{"formula": "L1_2-type compound Zr3Al at a richness in aluminum of 1", "xc": "DFT (PBE)", "spread of the work function [meV]": 256, "mean surface stress [N/m]": 1.35}
{"formula": "AuMg (B2) with the Mg-richness parameter set to 0.95", "xc": "DFT (PBE)", "spread of the work function [meV]": 323, "mean surface stress [N/m]": 1.04}